First-principles data

The (100) surface of tetragonal ZrOS (P4/nmm) (7.2 Å film) was studied in rSCAN (remark: doubtful: it includes the strain energy of another functional's geometry), where its surface energy γ equals 1.02 J m-2.